Computed values

- tetragonal NiNb2 (space group P4/nmm): vdW-DF3-opt2 calculated bandgap 0.0 eV